Simulation summary

Si: silicon with 2 B and 1 F added, and 1 Si removed, in charge state −1, structure 7e2c4e was studied in PBEsol, where its E_rel (start = 0) equals -1.56 eV.